DFT results

| compound | space group | case | functional | remark | result |
|---|---|---|---|---|---|
| slab of Al0.25Ga0.75N with Si3N4-covered polar faces | - | Ga atom (bonded to 4 N at 1.92 to 1.95 Å; 2.2 Å from the defect's centre; 6.0 Å into the Al0.25Ga0.75N from the interface at the metal face (0001) of Al0.25Ga0.75N) at interstitial H (charge +1; 3.9 Å into the Al0.25Ga0.75N from the interface at the metal face (0001) of Al0.25Ga0.75N) in a stack | r2SCAN ΔSCF on HSE06 geometries | atoms' shifts narrowly missed their lab check; one small model of the interface | Ga 2p core-level shift (CLS) referenced to the same atom in the defect-free cell 0.44 eV |
| amorphous gallium-zinc oxide (1:5 Ga:Zn) | - | Ga atom (neighbours O at 1.87, 1.90, 1.91, 1.92 and 2.30 Å; nearest metal Zn at 2.75 Å), melt-quench model no. 7, without defects | HSE06 ΔSCF on r2SCAN geometries | not checked against measurements; a learned potential made the glass | XPS chemical shift ΔEb of the Ga 2p level relative to its mean in the defect-free film 0.18 eV |
| amorphous Ga2O3 | - | Ga atom (neighbours O at 1.95, 2.00, 2.09, 2.32 and 2.34 Å; H at 1.55 Å; nearest metal Ga at 3.07 Å; 1.55 Å from the defect) at interstitial H (charge -1; as H on metal; nearest metals Ga at 1.6 Å, Ga at 2.8 Å, Ga at 2.9 Å, Ga at 3.0 Å and Ga at 3.2 Å) | LAK ΔSCF on r2SCAN geometries | not checked against measurements; a learned potential made the glass; usually not the lowest form at this charge; without the cell's charged background, about 0.2 eV higher per unit of positive charge | XPS chemical shift ΔEb of the Ga 2p level relative to its mean in the defect-free film -0.05 eV |
| amorphous indium-gallium oxide (2:1 In:Ga) | - | Ga atom (neighbours O at 1.85, 1.87, 2.03 and 2.08 Å; H at 1.80 Å; nearest metal In at 3.20 Å; 1.8 Å from the defect) at an O vacancy holding one H (charge -1; as H on metal; the missing O was bonded to 2 In and 1 Ga; nearest metals Ga at 1.9 Å, In at 2.2 Å, In at 2.3 Å, In at 3.0 Å and In at 3.6 Å) | HSE06 ΔSCF on r2SCAN geometries | not checked against measurements; a learned potential made the glass; it may ionize in a larger cell; metals trap two of the electrons, and in HSE06 such forms are almost never as stable as charge +1; includes a lasting rearrangement of the glass; without the cell's charged background, about 0.2 eV higher per unit of positive charge | XPS chemical shift ΔEb of the Ga 2p level relative to its mean in the defect-free film 0.51 eV |
| non-crystalline In–Ga–Zn oxide with [In]:[Ga]:[Zn] = 3:1:1 | - | Ga atom (with a share of the trapped electrons; neighbours O at 1.89, 1.89 and 1.93 Å; nearest metal Ga at 2.45 Å; 4.5 Å from the defect) at interstitial H (charge -1; as a hydroxyl; nearest metals Zn at 2.5 Å, In at 2.6 Å, In at 2.6 Å, Ga at 2.6 Å and In at 2.9 Å) | r2SCAN ΔSCF | not checked against measurements; a learned potential made the glass; metals trap two of the electrons, and in HSE06 such forms are almost never as stable as charge +1; includes a lasting rearrangement of the glass; without the cell's charged background, about 0.2 eV higher per unit of positive charge | XPS chemical shift ΔEb of the Ga 2p level relative to its mean in the defect-free film -0.44 eV |
| amorphous indium-gallium oxide (1:1 In:Ga) | - | Ga atom (neighbours O at 1.84, 1.89, 1.92 and 2.01 Å; H at 1.71 Å; nearest metal Ga at 2.90 Å; 1.71 Å from the defect) at interstitial H (charge -1; as H on metal; nearest metals Ga at 1.7 Å, Ga at 2.0 Å, In at 3.1 Å, In at 3.1 Å and In at 3.3 Å) | HSE06 ΔSCF on r2SCAN geometries | not checked against measurements; a learned potential made the glass; usually not the lowest form at this charge; without the cell's charged background, about 0.2 eV higher per unit of positive charge | XPS chemical shift ΔEb of the Ga 2p level relative to its mean in the defect-free film -0.31 eV |
| amorphous gallium-zinc oxide (2:1 Ga:Zn) | - | Ga atom (neighbours O at 1.81, 1.82, 1.89 and 2.05 Å; nearest metal Zn at 2.81 Å; 2.94 Å from the defect) at an O vacancy (charge +2; the missing O was bonded to 2 Ga and 1 Zn; nearest metals Zn at 2.4 Å, Ga at 2.5 Å, Ga at 2.8 Å, Ga at 2.9 Å and Zn at 3.3 Å) | r2SCAN ΔSCF | not checked against measurements; a learned potential made the glass; without the cell's charged background, about 0.2 eV higher per unit of positive charge | XPS chemical shift ΔEb of the Ga 2p level relative to its mean in the defect-free film 0.50 eV |
| amorphous In-Ga-Zn oxide (In:Ga:Zn = 2:1:1) | - | Ga atom (with a share of the trapped electrons; neighbours O at 1.93, 1.93, 2.00 and 2.27 Å; nearest metal Ga at 2.56 Å; 1.59 Å from the defect) at an O vacancy (charge 0; the missing O was bonded to 1 In, 2 Ga and 1 Zn; nearest metals Ga at 1.6 Å, Ga at 1.6 Å, In at 2.2 Å, Zn at 2.4 Å and In at 3.7 Å) | HSE06 ΔSCF on r2SCAN geometries | not checked against measurements; a learned potential made the glass | XPS chemical shift ΔEb of the Ga 2p level relative to its mean in the defect-free film 0.12 eV |
| non-crystalline In–Ga–Zn oxide with [In]:[Ga]:[Zn] = 1:1:4 | - | Ga atom (with a share of the trapped electrons; neighbours O at 1.81, 1.84 and 1.87 Å; nearest metal In at 2.65 Å; 2.96 Å from the defect) at interstitial H (charge -1; as a hydroxyl; nearest metals Zn at 2.5 Å, Zn at 2.7 Å, Zn at 2.8 Å, Zn at 2.8 Å and Ga at 3.0 Å) | HSE06 ΔSCF on r2SCAN geometries | not checked against measurements; a learned potential made the glass; metals trap two of the electrons, and in HSE06 such forms are almost never as stable as charge +1; without the cell's charged background, about 0.2 eV higher per unit of positive charge | XPS chemical shift ΔEb of the Ga 2p level relative to its mean in the defect-free film 0.02 eV |
| amorphous gallium-zinc oxide (5:1 Ga:Zn) | - | Ga atom (with a share of the trapped electrons; neighbours O at 1.85, 1.90, 1.98 and 2.34 Å; nearest metal Ga at 2.39 Å; 4.15 Å from the defect) at interstitial H (charge -1; as a hydroxyl; nearest metals Ga at 2.4 Å, Zn at 2.5 Å, Zn at 2.5 Å, Ga at 2.6 Å and Ga at 2.7 Å) | LAK ΔSCF on r2SCAN geometries | not checked against measurements; a learned potential made the glass; metals trap two of the electrons; includes a lasting rearrangement of the glass; without the cell's charged background, about 0.2 eV higher per unit of positive charge | XPS chemical shift ΔEb of the Ga 2p level relative to its mean in the defect-free film -0.48 eV |
| zinc-blende GaP | F-43m | Ir on Ga's site, charge +2, atom: Ga with 4 P at 2.35 to 2.43 Å, 3.9 Å from the defect | PBEsol ΔSCF on r2SCAN geometries | such values missed their lab check, which had only other elements; one k-point can split like atoms by about 0.3 eV | ΔEB(Ga 2p) relative to the perfect crystal 0.43 eV |
| alpha-Al2O3 | - | gallium at the aluminum position next to gallium at the aluminum position (Ga_{Al}–Ga_{Al}), charge 0, atom: Ga with 6 O at 1.90 to 2.05 Å, part of the defect | HSE06 ΔSCF on r2SCAN geometries | such values missed their lab check, which had only other elements | ΔEB(Ga 2p) relative to Ga_Al (q = 0) -0.06 eV |
| amorphous In-Ga-Zn oxide (In:Ga:Zn = 2:1:2) | - | Ga atom (neighbours O at 1.86, 1.88, 1.90, 1.98 and 2.33 Å; nearest metal Zn at 2.85 Å), defect-free, quenched sample 5 | LAK ΔSCF on r2SCAN geometries | not checked against measurements; a learned potential made the glass | XPS chemical shift ΔEb of the Ga 2p level relative to its mean in the defect-free film -0.13 eV |
| Al2SiO5 film on the GaN(0001) substrate | - | Ga atom (bonded to 4 N at 1.86 to 1.98 Å; 1.9 Å from the defect's centre; 1.7 Å into the GaN from the interface at the N face (000-1) of GaN) at an N dangling bond (backed by three Ga) (charge -1; 1.1 Å into the GaN from the interface at the N face (000-1) of GaN) in a stack | r2SCAN ΔSCF on HSE06 geometries | atoms' shifts narrowly missed their lab check; one small model of the interface | Ga 2p core-level shift (CLS) referenced to the same atom in the defect-free cell -0.98 eV |
| amorphous In-Ga-Zn oxide (In:Ga:Zn = 2:1:3) | - | Ga atom (with a share of the trapped electrons; neighbours O at 1.86, 1.88 and 1.94 Å; nearest metal Zn at 2.53 Å; 1.56 Å from the defect) at an O vacancy (charge 0; the missing O was bonded to 1 Ga and 3 Zn; nearest metals Ga at 1.6 Å, Zn at 1.7 Å, Zn at 1.9 Å, Zn at 2.4 Å and Zn at 3.4 Å) | r2SCAN ΔSCF | not checked against measurements; a learned potential made the glass | XPS chemical shift ΔEb of the Ga 2p level relative to its mean in the defect-free film -0.55 eV |
| a-Al2O3-coated a-In3GaZn2O8 | - | Ga atom (bonded to 3 O at 1.78 to 1.81 Å and 1 F at 1.90 Å; bonded to the added F; 0.9 Å into the amorphous In3GaZn2O8 from the interface) at an O vacancy with added F (charge +1; 1.2 Å into the amorphous In3GaZn2O8 from the interface) in a stack | r2SCAN ΔSCF on HSE06 geometries | atoms' shifts narrowly missed their lab check; one small model of the interface | Ga 2p core-level shift (CLS) referenced to the same atom in the defect-free cell 0.88 eV |